crystal	symmetry	case	functional	cell spin magnetic moment [μ_B]	largest local spin magnetic moment μ_spin [μ_B]
Ag₂MnGeS₄	I-4	P on the S site, 1 of 16 replaced	AK13	1	4.435